compound, case, theory, remark, result
pristine TiN(100), "reaction SiH3(NSi2H6) → SiH2(NSi2H6)* + H* at a full inhibitor layer of butanethiol (bound by BuSH → C4H9S* + ½ H2; 5.6 per nm²), less one molecule per cell,, 1.78 nm² surface unit cell, gas-phase pressure of 10 Pa", transition-state theory on rev-vdW-DF2//r²SCAN+rVV10, not checked against measurements; assumes that the H is carried off; its electronic state is in doubt; the reference layer relaxed to a lower form; with estimated vibrations, "log10 of the net turnover frequency in s⁻¹ at 150 °C, neglecting competing reactions -18.3; log10 of the net turnover frequency in s⁻¹ at 250 °C, neglecting competing reactions -15.5; log10 of the net turnover frequency in s⁻¹ at 350 °C, neglecting competing reactions -13.5"
a-HfO2 slab with 6.7 surface OH per nm², "reaction O-[C3H9Si]* + InCp → O-In* + [C3H9Si]C5H5 (InCp = (cyclopentadienyl)indium) at a full inhibitor layer of (dimethylamino)trimethylsilane (bound by SiMe3(NMe2) + H* → SiC3H9* + C2H7N; 2.5 per nm²), less one molecule per cell,, 1.19 nm² surface unit cell, gas-phase pressure of 10 Pa", transition-state theory on optB88-vdW//r²SCAN+rVV10, not checked against measurements; one patch of a glass that a learned potential made; with estimated vibrations, "log10 of the net turnover frequency in s⁻¹ at 150 °C, neglecting competing reactions -20.5; log10 of the net turnover frequency in s⁻¹ at 250 °C, neglecting competing reactions -16.5; log10 of the net turnover frequency in s⁻¹ at 350 °C, neglecting competing reactions -13.7"
bare W(110), "reaction [C4H9O3P]H* + MoF6 → [C4H9O3P]MoF5* + HF at a full inhibitor layer of butylphosphonic acid (bound by BuPO3H2 → PC4H10O3* + ½ H2; 5.4 per nm²), less one molecule per cell,, 1.48 nm² cell, gas at 10 Pa", transition-state theory on r²SCAN+rVV10, not checked against measurements; a higher saddle may lie on the way; an unconfirmed saddle; the reference layer relaxed to a lower form; with estimated vibrations, "log10 of the net turnover frequency in s⁻¹ at 250 °C, neglecting competing reactions 4.1; log10 of the net turnover frequency in s⁻¹ at 400 °C, neglecting competing reactions 4.1; log10 of the net turnover frequency in s⁻¹ at 550 °C, neglecting competing reactions 4.1"
amorphous WO3 with 4.1 OH per nm² (a model of tungsten's native oxide), "reaction C5H13O2Si* + H2O → C5H14O3Si + H* at a full inhibitor layer of trimethoxy(propyl)silane (bound by Si(nPr)(OMe)3 + H* → SiC5H13O2* + CH4O; 2.0 per nm²), 1.46 nm² cell, gas at 10 Pa", transition-state theory on rev-vdW-DF2//r²SCAN+rVV10, r2SCAN+rVV10 missed its lab check on layers' densities and losses; one patch of a glass that a learned potential made, "log10 of the net turnover frequency in s⁻¹ at 150 °C, neglecting competing reactions -8.2; log10 of the net turnover frequency in s⁻¹ at 250 °C, neglecting competing reactions -6.6; log10 of the net turnover frequency in s⁻¹ at 350 °C, neglecting competing reactions -5.5; log10 of the net turnover frequency in s⁻¹ at 450 °C, neglecting competing reactions -4.7"
bare Cu(111), "reaction RuO4 → RuO3* + O* at a full inhibitor layer of butyl(dimethylamino)dimethylsilane (bound by SiMe2(nBu)(NMe2) → SiC8H20N* + ½ H2; 1.3 per nm²), less one molecule per cell,, 1.48 nm² cell, gas at 10 Pa", transition-state theory on rev-vdW-DF2//r²SCAN+rVV10, "not checked against measurements; the product can fall back, so it assumes a further step that takes 1 s; with estimated vibrations", "log10 of the net turnover frequency in s⁻¹ at 150 °C, neglecting competing reactions -4.5; log10 of the net turnover frequency in s⁻¹ at 250 °C, neglecting competing reactions -3.5; log10 of the net turnover frequency in s⁻¹ at 350 °C, neglecting competing reactions -2.8"
a-SiO2 slab with 4.1 surface OH per nm², "reaction O-[C3H9Si]* + GaCl3 → O-GaCl2* + [C3H9Si]Cl at a full inhibitor layer of (dimethylamino)trimethylsilane (bound by SiMe3(NMe2) + H* → SiC3H9* + C2H7N; 2.8 per nm²), less one molecule per cell,, 1.45 nm² surface unit cell, gas-phase pressure of 10 Pa", transition-state theory on rev-vdW-DF2//r²SCAN+rVV10, not checked against measurements; one patch of a glass that a learned potential made; the slab has a lower form; with estimated vibrations, "log10 of the net turnover frequency in s⁻¹ at 150 °C, neglecting competing reactions -9.1; log10 of the net turnover frequency in s⁻¹ at 250 °C, neglecting competing reactions -7.5; log10 of the net turnover frequency in s⁻¹ at 350 °C, neglecting competing reactions -6.4"
a-Si3N4 with 4.3 NH2/nm² and 4.3 NH/nm², "reaction N-H* + Hf(NMe2)4 → N-Hf(NMe2)3* + HNMe2 (Hf(NMe2)4 = tetrakis(dimethylamido)hafnium) at a full inhibitor layer of (3-aminopropyl)triethoxysilane (bound by APTES → SiC9H22NO3* + H*; 1.7 per nm²), 1.16 nm² surface unit cell, gas-phase pressure of 10 Pa", transition-state theory on HSE06-D3(BJ)//r²SCAN+rVV10, not checked against measurements; an unconfirmed saddle; its edge-sharing tetrahedra may be unusually reactive; one patch of a glass that a learned potential made; the reference layer relaxed to a lower form; the separated products may be too high; the slab has a lower form; with estimated vibrations, "log10 of the net turnover frequency in s⁻¹ at 150 °C, neglecting competing reactions -8.0; log10 of the net turnover frequency in s⁻¹ at 250 °C, neglecting competing reactions -8.0; log10 of the net turnover frequency in s⁻¹ at 350 °C, neglecting competing reactions -7.9"
bare Ir(111), "reaction MoO2Cl2 → MoO2Cl* + Cl* at a full inhibitor layer of aniline (bound by aniline → aniline*; 1.3 per nm²), 1.59 nm² cell, gas at 10 Pa", transition-state theory on r²SCAN+rVV10, "not checked against measurements; the product can fall back, so it assumes a further step that takes 1 s; with estimated vibrations", "log10 of the net turnover frequency in s⁻¹ at 250 °C, neglecting competing reactions 2.0; log10 of the net turnover frequency in s⁻¹ at 400 °C, neglecting competing reactions 1.7; log10 of the net turnover frequency in s⁻¹ at 550 °C, neglecting competing reactions 1.5"